Computed values

formula; case; method; maximum local spin moment [μ_B]
corundum-type vanadium sesquioxide(11-20) surface; 7.2 Å film; HSE06; 1.734